We ran BEEF-vdW on the point defect V$_{Ba}^{×}$ in BaPt$_{2}$Ga$_{2}$ in #129 (30-atom cell, from the pure elements) (remark: doubtful: it includes the strain energy of another functional's geometry) and found that its defect formation enthalpy ΔH$_{f}$ is 2.87 eV.

When a neutral S interstitial in Y3SeS2 in P-3m1 (24-atom cell, from the pure elements) is calculated with DFT-HSE06 (remark: doubtful: it includes the strain energy of another functional's geometry), the defect formation enthalpy ΔH$_{f}$ is 1.09 eV.

When the point defect V$_{Y}^{×}$ (next to 4 S and 2 Te) in Y$_{3}$Te$_{2}$S$_{2}$ in #2 (35-atom cell, from the pure elements) is calculated with SOGGA (remark: doubtful: it includes the strain energy of another functional's geometry), the defect formation enthalpy ΔH$_{f}$ is 2.94 eV.

We ran DFT-HSE06 on the point defect H$_{i}^{×}$ in beta-Hg (32-atom cell, from the pure elements) (remark: doubtful: it includes the strain energy of another functional's geometry) and found that its defect formation enthalpy ΔH$_{f}$ is 1.05 eV.

We ran r²SCAN-L on the point defect V$_{Ca}^{×}$ (site 3 of 5) in SrCa$_{11}$ in #123 (24-atom cell, Sr-rich) (remark: doubtful: it includes the strain energy of another functional's geometry) and found that its defect formation enthalpy ΔH$_{f}$ is 1.31 eV.

We ran optB88-vdW on a neutral Sn vacancy (4-fold site) in Ca2Pt4ZnSn3 in P-4m2 (30-atom cell, from the pure elements) (remark: doubtful: it includes the strain energy of another functional's geometry) and found that its defect formation enthalpy ΔH$_{f}$ is 0.32 eV.

When the point defect V$_{Ba}^{×}$ in BaMg$_{2}$AuZn in #107 (25-atom cell, from the pure elements) is calculated with DFT-r2SCAN, the defect formation enthalpy ΔH$_{f}$ is 2.81 eV.

When the point defect V$_{Ga}^{×}$ (8-fold site) in AgGa$_{6}$ in #123 (28-atom cell, Ga-rich) is calculated with DFT (LDA) (remark: doubtful: it includes the strain energy of another functional's geometry), the defect formation enthalpy ΔH$_{f}$ is 0.52 eV.

We ran r²SCAN+rVV10 on the point defect V$_{Ir}^{×}$ in IrCuAl$_{2}$ in #67 (32-atom cell, from the pure elements) and found that its defect formation enthalpy ΔH$_{f}$ is 3.67 eV.

When a neutral Al vacancy in Ti4GaAlN2 in P-6m2 (32-atom cell, from the pure elements) is calculated with r²SCAN+SOC, the defect formation enthalpy ΔH$_{f}$ is 3.28 eV.

When the point defect v$_{V}^{×}$ (site 1 of 2) in W$_{2}$V$_{2}$S$_{7}$Se in #8 (24-atom cell, from the pure elements) is calculated with HSE06+D3(BJ) (remark: doubtful: it includes the strain energy of another functional's geometry), the defect formation enthalpy ΔH$_{f}$ is 5.70 eV.

When the point defect Ag$_{i}^{×}$ in RbAg$_{3}$Se$_{2}$ in #164 (36-atom cell, from the pure elements) is calculated with DFT-HSE06 (remark: doubtful: it includes the strain energy of another functional's geometry), the defect formation enthalpy ΔH$_{f}$ is 1.69 eV.

When the point defect V$_{Ti}^{×}$ (site 2 of 2) in Ti$_{3}$Sb in #139 (36-atom cell, Ti-rich) is calculated with MACE-MPA-0 (machine-learned potential), the defect formation enthalpy ΔH$_{f}$ is 1.27 eV.

We ran PET-OMat-S (machine-learned potential) on a neutral N vacancy (site 1 of 3) in Ga2Al4N3P3 in P3m1 (48-atom cell, from the pure elements) and found that its defect formation enthalpy ΔH$_{f}$ is 3.61 eV.

When the point defect V$_{Co}^{×}$ (site 1 of 4) in Ti$_{3}$NbCo$_{8}$ in #8 (36-atom cell, from the pure elements) is calculated with DFT-HSE06 (remark: doubtful: it includes the strain energy of another functional's geometry), the defect formation enthalpy ΔH$_{f}$ is 0.36 eV.

We ran DFT-PBEsol on the point defect Ga$_{Ti}^{×}$ (site 2 of 2) in Ti$_{4}$GaSiC$_{2}$ in #187 (32-atom cell, from the pure elements) and found that its defect formation enthalpy ΔH$_{f}$ is 3.04 eV.

We ran DFT-r2SCAN on the point defect V$_{C}^{×}$ in NaBa$_{4}$CuC$_{2}$O$_{10}$ in #121 (36-atom cell, from the pure elements) and found that its defect formation enthalpy ΔH$_{f}$ is 6.98 eV.

When the point defect V$_{Te}^{×}$ (site 2 of 2) in SrAl$_{2}$Te$_{4}$ in #66 (28-atom cell, from the pure elements) is calculated with optB88-vdW (remark: doubtful: it includes the strain energy of another functional's geometry), the defect formation enthalpy ΔH$_{f}$ is 2.62 eV.

We ran PET-OMat-S (machine-learned potential) on the point defect V$_{Ba}^{×}$ (site 2 of 3) in Ba$_{3}$LaS$_{4}$ in #13 (32-atom cell, from the pure elements) and found that its defect formation enthalpy ΔH$_{f}$ is 1.74 eV.

We ran DFT-PBEsol on the point defect V$_{C}^{×}$ (next to 2 Ta) in Y$_{2}$Ta$_{2}$C$_{3}$ in #2 (35-atom cell, from the pure elements) and found that its defect formation enthalpy ΔH$_{f}$ is 1.88 eV.

We ran rev-vdW-DF2 on the point defect Cu$_{Pd}^{×}$ (site 1 of 2) in Pd$_{6}$CuGa in #123 (32-atom cell, from the pure elements) (remark: doubtful: it includes the strain energy of another functional's geometry) and found that its defect formation enthalpy ΔH$_{f}$ is -0.01 eV.

We ran WC on the point defect V$_{S}^{×}$ (site 1 of 3) in Ba$_{2}$SiS$_{4}$ in #11 (28-atom cell, from the pure elements) (remark: doubtful: it includes the strain energy of another functional's geometry) and found that its defect formation enthalpy ΔH$_{f}$ is 2.91 eV.

We ran DFT-HSE06 on the point defect In$_{Ga}^{×}$ (next to 2 As and 2 Sb) in In$_{5}$Ga$_{2}$AsSb$_{6}$ in #1 (28-atom cell, from the pure elements) (remark: doubtful: it includes the strain energy of another functional's geometry) and found that its defect formation enthalpy ΔH$_{f}$ is -0.18 eV.

We ran PET-OMat-S+D3(BJ) (machine-learned potential) on a neutral Ga vacancy (site 2 of 7) in Ga7AlAs7Sb in R3m (48-atom cell, from the pure elements) and found that its defect formation enthalpy ΔH$_{f}$ is 1.13 eV.

We ran MACE-MPA-0 (machine-learned potential) on the point defect Rh$_{Mg}^{×}$ in Mg$_{3}$Y$_{3}$RhCuZn in #143 (27-atom cell, from the pure elements) and found that its defect formation enthalpy ΔH$_{f}$ is -0.54 eV.

When the point defect V$_{In}^{×}$ (next to 8 Hf and 4 In) in Hf$_{5}$In$_{3}$ in #65 (32-atom cell, In-rich) is calculated with DFT-HSE06 (remark: doubtful: it includes the strain energy of another functional's geometry), the defect formation enthalpy ΔH$_{f}$ is 2.19 eV.

When the point defect V$_{N}^{×}$ (site 1 of 3) in Hf$_{6}$CN$_{5}$ in #10 (24-atom cell, from the pure elements) is calculated with r²SCAN+rVV10 (remark: doubtful: it includes the strain energy of another functional's geometry), the defect formation enthalpy ΔH$_{f}$ is 4.09 eV.

We ran PET-OMAD-S (machine-learned potential) on a neutral vanadium antisite on the Nb site (site 3 of 3) in Nb$_{3}$V$_{2}$C$_{2}$N$_{3}$ in #156 (40-atom cell, from the pure elements) and found that its defect formation enthalpy ΔH$_{f}$ is 0.09 eV.

We ran DFT-PBEsol on the point defect Zn$_{Mg}^{×}$ (12-fold site) in Mg$_{2}$ScZn in #99 (32-atom cell, from the pure elements) and found that its defect formation enthalpy ΔH$_{f}$ is -0.07 eV.

When a neutral S interstitial in HfTiS4 in P21/m (36-atom cell, from the pure elements) is calculated with N12 (remark: doubtful: it includes the strain energy of another functional's geometry), the defect formation enthalpy ΔH$_{f}$ is 0.86 eV.

We ran MACE-MPA-0 (machine-learned potential) on a neutral W vacancy (next to 8 W) in TiW7 in Im-3m (32-atom cell, W-rich) and found that its defect formation enthalpy ΔH$_{f}$ is 4.09 eV.

We ran SevenNet-l3i5 (machine-learned potential) on the neutral arsenic vacancy (V_As) (site 6 of 6) in monoclinic indium gallium aluminum arsenide InGaAl4As6 in Cm, monoclinic (36-atom cell, from the pure elements) and found that its defect formation enthalpy ΔH$_{f}$ is 2.28 eV.